Calculated properties

- InAgCaSrAs2H2 (Pmna): HSE computed direct gap Eg^dir 1.58 eV
- AlGeO3 (P-31m): HSE ΔEf -2.35 eV atom⁻¹
- Co3Ni2O9 (P-1): r²SCAN maximum local moment m_max 0.87 Bohr magnetons, μ_0M_s 0.10 T, magnitude of the spin polarisation of the Fermi-level density of states 100 %, lowest energy among non-FM spin configurations, referenced to FM -21 meV per magnetic atom
- Y4Ba3O9(10-10) (P6_322): r²SCAN γ_surf 1.09 J/m^2
- Li2Ni19Si6O32 (R3m): r²SCAN ΔEf -1.78 eV atom⁻¹
- Ti4Ge2N7 (R-3m): r²SCAN+rVV10 variation of reflectance R with polarisation at 633 nm 17 points, avg. imaginary dielectric constant from band-to-band transitions (800–2500 nm) 20.7, average 700–1350 nm optical absorption per particle volume for a small spherical nanoparticle in water 20.7 μm² per μm³, average 400–700 nm optical absorption per particle volume for a small spherical nanoparticle in water 16.6 μm² per μm³
- NbC6(11-23) (R-3m): r²SCAN γ_surf 0.50 J/m^2
- Sc7BiSe12 (C2/m): r²SCAN shear modulus μ 34 GPa, Young's modulus of elasticity 82 GPa